crystal & system & method & remark & vertical transition level relative to the valence band maximum of GaAs, q = +3 → +2 [eV] & E$_{relax}$ after vertical transition (+3 → +2) [eV] & vertical transition level relative to the valence band maximum of GaAs, q = +2 → +3 [eV] & E$_{relax}$ after vertical transition (+2 → +3) [eV] & mass-weighted displacement ΔQ between charge states +3 and +2 [amu^½ Å] \\
\hline
an As vacancy near the interface of Al2O3 on As-terminated GaAs(001) & 6.5 Å into the GaAs from interface 1, the upper As-terminated (001) face of GaAs against Al2O3, at a site bonded to 4 Ga & hybrid DFT (HSE06) & one site in one model; a metastable level; this method missed its lab check & 0.48 & 0.39 & -0.39 & 0.47 & 5.9 \\